First-principles data

r²SCAN gives Ga9Rh3Sc2 (space group C2/c, #15) a density of 7.72 g/cm³, an energy above competing phases of -37 meV/atom, a cohesive energy of 4.26 eV/atom and a states at Fermi level of 0.31 per eV per atom.
r²SCAN gives Zn2GeN2 (space group P1, #1) a density of 6.24 g/cm³, an energy above competing phases of 46 meV/atom, a cohesive energy of 3.50 eV/atom and a states at Fermi level of 0.07 per eV per atom.
r2SCAN+rVV10 predicts that NbTeF2 (space group P6/mmm) has a density of 4.10 g/cm³, an energy above competing phases of 90 meV/atom and a cohesive energy of 4.92 eV/atom.
r2SCAN+rVV10 predicts that HfAl2Te5 (space group C2/m, #12) has a density of 5.61 g/cm³, an energy above competing phases of 23 meV/atom, a cohesive energy of 4.01 eV/atom and a states at Fermi level of 0.10 per eV per atom.
r2SCAN+rVV10 gives LaHfO6As (space group P2_1/c, #14) a density of 6.84 g/cm³, an energy above competing phases of 95 meV/atom and a cohesive energy of 6.42 eV/atom.
r²SCAN predicts that SnAgLi2Ge (space group Imma, #74) (NM calculation) has a density of 5.47 g/cm³, a cohesive energy of 2.90 eV/atom and a states at Fermi level of 0.20 per eV per atom.
In the lab, HfO2 (monoclinic, P21/c) shows a cohesive energy of 7.81 eV per atom (atomization enthalpy at 298 K, thermochemical cycle). In the lab, HfO2 (tetragonal, P42/nmc) shows a density of 10.01 g/cm³ (high-temperature phase). r2SCAN+rVV10 gives OII-hafnium(IV) oxide a density of 11.87 g/cm³ and a cohesive energy of 7.90 eV/atom.
r2SCAN+U+rVV10 predicts that Ca3Co2O5Br2 (space group Imm2) has a density of 4.32 g/cm³.
r²SCAN gives GaFe2TiC2 (space group P6_3/mmc, #194) a density of 6.66 g/cm³, a cohesive energy of 5.58 eV/atom and a states at Fermi level of 0.324 per eV per atom.
r²SCAN gives ZrAu2Pt2O5 (space group P2_1/m, #11) a density of 11.82 g/cm³, a cohesive energy of 5.15 eV/atom and a states at Fermi level of 0.09 per eV per atom.
r²SCAN predicts that Zr2TiO6 (space group P21/c) has a density of 5.42 g/cm³, an energy above competing phases of 44 meV/atom and a cohesive energy of 7.24 eV/atom.
r²SCAN gives Cu5NiMn2 (space group P4/mmm, #123) a density of 8.35 g/cm³, an energy above competing phases of 54 meV/atom, a cohesive energy of 3.86 eV/atom and a states at Fermi level of 0.40 per eV per atom.
r²SCAN predicts that Pd2SrGe2 (space group I4/mmm, #139) has a density of 7.44 g/cm³, a cohesive energy of 4.28 eV/atom and a states at Fermi level of 0.533 per eV per atom.
r2SCAN+rVV10 predicts that Mg3NTe2 (space group Cm, #8) has a density of 3.84 g/cm³, an energy above competing phases of 231 meV/atom and a cohesive energy of 3.27 eV/atom.
r²SCAN predicts that Zr2SiN4 (space group P-6m2, #187) has a density of 5.62 g/cm³, an energy above competing phases of 209 meV/atom and a cohesive energy of 6.45 eV/atom.
r²SCAN predicts that MnTi2Sc (space group P6_3/mmc, #194) has a density of 4.39 g/cm³, an energy above competing phases of 201 meV/atom, a cohesive energy of 4.02 eV/atom and a states at Fermi level of 0.81 per eV per atom.
r²SCAN gives Mn2Bi2O3Se2 (space group I4/mmm, #139) a density of 7.89 g/cm³, an energy above competing phases of 123 meV/atom and a cohesive energy of 3.93 eV/atom.
r2SCAN+rVV10 gives Cu2AsF (space group P2_1, #4) a density of 6.68 g/cm³, an energy above competing phases of 52 meV/atom, a cohesive energy of 3.77 eV/atom and a states at Fermi level of 0.28 per eV per atom.
r2SCAN+rVV10 predicts that GeSb2S7 (space group P1, #1) has a density of 3.49 g/cm³, an energy above competing phases of 58 meV/atom and a cohesive energy of 3.34 eV/atom.
r2SCAN+rVV10 predicts that Sn2GaCoSb3 (space group Pmmm, #47) has a density of 7.38 g/cm³, an energy above competing phases of 179 meV/atom, a cohesive energy of 3.28 eV/atom and a states at Fermi level of 0.41 per eV per atom.
Measurements on Li2O (Fm-3m) find a density of 2.013 g/cm³ (given as specific gravity) and a cohesive energy of 279.7 kcal/mol (experimental atomization energy per formula unit). r²SCAN predicts that dilithium oxide (Li2O) (space group P-3, #147) has a density of 2.14 g/cm³, an energy above competing phases of 122 meV/atom and a cohesive energy of 3.86 eV/atom.
r2SCAN+rVV10 gives GaNi2As (space group Pmn2_1, #31) a density of 8.22 g/cm³, a cohesive energy of 4.32 eV/atom and a states at Fermi level of 0.312 per eV per atom.
r2SCAN+rVV10 gives Fe3CoGe2 (space group P3m1) a density of 8.57 g/cm³, an energy above competing phases of 97 meV/atom, a cohesive energy of 4.68 eV/atom and a states at Fermi level of 0.41 per eV per atom.
r²SCAN predicts that SrSiH6 (space group C2/c) has a density of 2.60 g/cm³, an energy above competing phases of -30 meV/atom and a cohesive energy of 2.84 eV/atom.
r2SCAN+rVV10 gives TiPtF7 (space group I4/mmm, #139) a density of 5.18 g/cm³, an energy above competing phases of 236 meV/atom and a cohesive energy of 4.32 eV/atom.
r2SCAN+rVV10 gives Pb2S (space group P4/nmm, #129) a density of 8.88 g/cm³, an energy above competing phases of 23 meV/atom, a cohesive energy of 3.52 eV/atom and a states at Fermi level of 0.18 per eV per atom.
r²SCAN predicts that Zr2PaThSb2 (space group I4mm, #107) has a density of 9.32 g/cm³, an energy above competing phases of 111 meV/atom, a cohesive energy of 5.43 eV/atom and a states at Fermi level of 1.05 per eV per atom.
r²SCAN gives GdGaO2 (space group P21) a density of 7.22 g/cm³, an energy above competing phases of 75 meV/atom and a states at Fermi level of 0.06 per eV per atom.
r2SCAN+rVV10 gives CoMn3P3 (space group C2/m, #12) a density of 5.78 g/cm³, an energy above competing phases of 93 meV/atom, a cohesive energy of 4.25 eV/atom and a states at Fermi level of 0.39 per eV per atom.
r2SCAN+rVV10 predicts that Bi2AgSbO6 (space group R-3m, #166) has a density of 7.48 g/cm³, an energy above competing phases of 190 meV/atom and a cohesive energy of 3.95 eV/atom.
r²SCAN predicts that PbPdNd2 (space group I4/mcm, #140) has a density of 8.90 g/cm³, an energy above competing phases of 72 meV/atom and a states at Fermi level of 0.70 per eV per atom.
r2SCAN+rVV10 gives WBi2O7 (space group P2, #3) a density of 8.22 g/cm³, an energy above competing phases of 55 meV/atom and a cohesive energy of 5.01 eV/atom.